First-principles data

gaseous SiHF2⁺, singlet, cation of: difluorosilyl radical
functional: ωB97X-D3(BJ)
ω_harm (mode 1 of 6, numbered by increasing wavenumber): 328 cm-1
ω_harm (mode 2 of 6, numbered by increasing wavenumber): 579 cm-1
ω_harm (mode 3 of 6, numbered by increasing wavenumber): 774 cm-1
ω_harm (mode 4 of 6, numbered by increasing wavenumber): 978 cm-1
ω_harm (mode 5 of 6, numbered by increasing wavenumber): 1168 cm-1
ω_harm (mode 6 of 6, numbered by increasing wavenumber): 2394 cm-1

monoclinic HfO2 (P21/c), C on O's site next to Sn on Hf's site, charge +4, at a 3-fold site of O, C1 symmetry, local vibrational mode: the 3rd highest of 3, mostly of atoms other than the defect's C
functional: PBEsol at r2SCAN's lattice
remark: its lab check passed, but had no case like this
vibrational frequency in the harmonic approximation: 1065 cm-1

alpha-quartz O2Si, B_Si-Cu_i pair, charge 0, C1 symmetry, local vibrational mode: the 2nd highest of 4, in a phonon gap
functional: r²SCAN
remark: its lab check passed, but had no case like this
vibrational frequency in the harmonic approximation: 952 cm-1
ω_harm (defect B: ¹¹B → ¹⁰B): 969 cm-1

otherwise H-passivated Si(001)-(2×1) surface, band of the wag of AsH2 bonded to Ge (one mode per cell) at the reacting site after the step AsH3(g) → AsH2* + H* (at the two atoms of one dimer (bare Ge and bare Ge)), cell area 2.4 nm²
functional: GGA-PBEsol
remark: the product may have lower forms
vibrational frequency in the harmonic approximation: 561 cm-1